At the PBE force theorem, mean field level, Rh2FeIn (space group Fm-3m) (transition: Curie) shows a Curie point from molecular-field theory with force-theorem exchange constants of 601 K.